Compound & Case & Functional & Remark & Heaped or upright form energy, taken relative to the flat-lying form [eV] \\
\hline
a 6-atom In cluster on Ag(111) & unreacted with the surface & RPBE & the same calculation in r2SCAN+rVV10 missed its lab check; a larger cell may hold a lower, longer shape & 0.45 \\